First-principles data

Crystal & Symmetry & Theory & Result \\
\hline
Ag$_2$Ca$_3$Ir$_2$N$_2$Sr & Fmmm & GGA-PBEsol & DOS near E$_F$ (about ±0.2 eV) 0.412 states/eV per atom; Hill shear modulus 44.10 GPa; Young's modulus E in the Hill approximation 112.7 GPa; Voigt-Reuss-Hill Poisson ratio ν$_{VRH}$ 0.278; polycrystalline longitudinal sound velocity 4.484 km/s; speed of sound (shear waves, polycrystal) 2.487 km/s \\
NbPt2SSe5 & P3m1 & HSE06+D3(BJ) & DOS near E$_F$ (about ±0.2 eV) 0.205 states/eV per atom \\
Co$_2$Fe$_3$Sn$_3$ & Pmmm & mBEEF & DOS near E$_F$ (about ±0.2 eV) 0.586 states/eV per atom; DOS spin polarization near E$_F$ -36.48 %; largest local spin magnetic moment μ$_{spin}$ 2.921 μ_B \\
CaNTa$_3$ & Cmcm & r²SCAN & DOS near E$_F$ (about ±0.2 eV) 0.527 states/eV per atom \\